First-principles data

We ran HSE06 hybrid DFT on C12H13O9Rb (P-1) and found that its calculated monolayer band gap is 5.50 eV.
We ran HSE06 hybrid DFT on BiI3 (P-31m) and found that its calculated monolayer band gap is 3.27 eV.
We ran HSE06 hybrid DFT on NiSe2 (P-3m1, No. 164) and found that its calculated monolayer band gap is 0.48 eV.
We ran HSE06 hybrid DFT on InSbTe3 (P21/m) and found that its calculated monolayer band gap is 0.18 eV.
We ran HSE06 hybrid DFT on Zr(SeO3)2 (P-3m1, No. 164) and found that its calculated monolayer band gap is 5.65 eV.
When HgC10N2H8Br2 (Cmmm, No. 65) is calculated with HSE06 hybrid DFT, the calculated monolayer band gap is 2.08 eV.
When SrAu2F12 (P-4m2) is calculated with HSE06 hybrid DFT, the calculated monolayer band gap is 4.25 eV.
When MoTe2 (P-6m2, No. 187) is calculated with HSE06 hybrid DFT, the calculated monolayer band gap is 1.51 eV.
We ran HSE06 hybrid DFT on AgPH2Se2 (C2/m, No. 12) and found that its calculated monolayer band gap is 2.94 eV.
We ran HSE06 hybrid DFT on TiS3 (Cmcm, No. 63) and found that its calculated monolayer band gap is 1.12 eV.
We ran HSE06 hybrid DFT on NaInGeS3 (P21/m) and found that its calculated monolayer band gap is 2.81 eV.
When K2RuOsP2 (P-4m2) is calculated with r2SCAN+rVV10, the calculated monolayer band gap is 0.00 eV.
When Pb2CdO2BrCl (Cm) is calculated with HSE06 hybrid DFT, the calculated monolayer band gap is 4.04 eV.
When HgSb2Se2Cl2 (C2/m, No. 12) is calculated with HSE06 hybrid DFT, the calculated monolayer band gap is 1.35 eV.
When Nb2PtSe2S4 (C2/m, No. 12) is calculated with r2SCAN+rVV10, the calculated monolayer band gap is 0.00 eV.
When MgS2O6F2 (P-3, No. 147) is calculated with HSE06 hybrid DFT, the calculated monolayer band gap is 8.39 eV.
We ran HSE06 hybrid DFT on ZnHPO4·H2O (P-1, No. 2) and found that its calculated monolayer band gap is 6.07 eV.
When Ti3P2S8 (P-3m1, No. 164) is calculated with r2SCAN+rVV10, the calculated monolayer band gap is 0.00 eV and the calculated single-layer bandgap for one spin direction is 1.55 eV.
When AuAsTe2 (P2, No. 3) is calculated with HSE06 hybrid DFT, the calculated monolayer band gap is 1.48 eV.
When C12H8N2NaO8P (P-1, No. 2) is calculated with HSE06 hybrid DFT, the calculated monolayer band gap is 3.58 eV.
When Hg2P2Se6 (C2/c, No. 15) is calculated with r2SCAN+rVV10, the calculated monolayer band gap is 1.77 eV, the calculated smallest direct gap of the isolated layer is 1.83 eV and the calculated single-layer band gap including spin-orbit interaction is 1.77 eV.
We ran HSE06 hybrid DFT on Mg2ZnCl6 (P-31m) and found that its calculated monolayer band gap is 6.72 eV.
When EuSb2F12 (C2, No. 5) is calculated with r2SCAN+rVV10, the calculated monolayer band gap is 0.07 eV, the calculated minimum spin-conserving direct band gap of the monolayer is 0.09 eV and the calculated single-layer band gap including spin-orbit interaction is 0.00 eV.
We ran r2SCAN+rVV10 on LaGdO2I2 (P4mm, No. 99) and found that its calculated monolayer band gap is 3.58 eV and its calculated single-layer band gap including spin-orbit interaction is 3.34 eV.